Computed values

1. ordered Hf0.6Zr0.4Se2, neutral Se vacancy (site 3 of 5) in a sheet, supercell size: 30 atoms: HSEsol (remark: doubtful) E_vac − E_F 4.77 eV